First-principles data

a perovskite BaTiO<sub>3</sub> supercell of 8 formula units with 1 Ti replaced by Sc and 1 H added interstitially (zero-stress geometry in P1, lowest-energy atomic arrangement found, axes chosen so that a<sub>pc</sub> ≤ b<sub>pc</sub> ≤ c<sub>pc</sub>) was studied in PBEsol on r2SCAN+rVV10 geometries (remark: not checked against measurements), where its average a-axis dynamical effective charge of scandium equals 5.00 e, its mean scandium dynamical effective charge along the b axis equals 5.19 e, its site-averaged BEC of Sc along c equals 5.08 e, its average a-axis dynamical effective charge of oxygen equals -2.97 e, its mean oxygen dynamical effective charge along the b axis equals -2.88 e and its site-averaged BEC of O along c equals -2.78 e.